BEEF-vdW on rev-vdW-DF2 geometries gives an ordered monolayer of the amine C10H6F17N (R-NH2 → RNH2*, R = 1H,1H,2H,2H-perfluorodecyl) on bare Ir(111) (2.62 molecules per nm², 1 per cell) (remark: this kind of calculation missed its lab check; such changes were mostly too negative) a ΔΦ of -1.25 eV.

BEEF-vdW on rev-vdW-DF2 geometries predicts that an ordered monolayer of C6H6O (R-OH → RO* + H*, R = phenyl, H* on a surface anion) on bare (10-10) surface of GaN (molecules packed at 2.43 per nm², 2 to a cell) (remark: this kind of calculation missed its lab check; such changes were mostly too negative) has a surface-dipole contribution to the work function change on coating (vacuum-level step, no band bending) of -0.77 eV.

rev-vdW-DF2 gives an ordered monolayer of the thiol C7H8S (R-SH → RS* + H*, R = benzyl, H* on a surface anion) on bare anatase TiO2(101) slab (molecules packed at 2.58 per nm², 1 to a cell) (remark: this kind of calculation missed its lab check; such changes were mostly too negative; protons moved, so the layer isn't quite the equation's product) a surface-dipole contribution to the work function change on coating (vacuum-level step, no band bending) of -1.15 eV.

BEEF-vdW on rev-vdW-DF2 geometries gives an ordered monolayer of the carboxylic acid C13H10O2 (R-COOH → RCOO* + ½ H2, R = biphenyl-4-yl) on bare Rh(111) (3.22 molecules per nm², 1 per cell) (remark: this kind of calculation missed its lab check; such changes were mostly too negative) a ΔΦ of -1.24 eV.